DFT results

When the TiSc₄Sb₅(001) surface (No. 139) (14.4 Å film) is calculated with PBEsol, the work function is 4.21 eV. We ran PBEsol on the GaIn₂Mg₃Ca₃(101̄0) surface (No. 189) (6.9 Å film) and found that its work function is 3.09 eV.